La4ON2 [R-3m] by r2SCAN+rVV10 => reflectance at 450 nm 17 %, reflectance at 550 nm 25 %, reflectance at 633 nm 41 %, reflectance at 650 nm 44 %
trigonal GaNi6Zr2 [P-3m1, #164] by r²SCAN => reflectance at 450 nm 55 %, reflectance at 550 nm 61 %, reflectance at 633 nm 61 %, reflectance at 650 nm 62 %
Cr3Si-type PtV3 by r²SCAN => reflectance at 450 nm 63 %, reflectance at 550 nm 67 %, reflectance at 633 nm 69 %, reflectance at 650 nm 69 %
orthorhombic CoIrNi2 [Pmm2, #25] by r²SCAN => reflectance at 450 nm 67 %, reflectance at 550 nm 70 %, reflectance at 633 nm 69 %, reflectance at 650 nm 69 %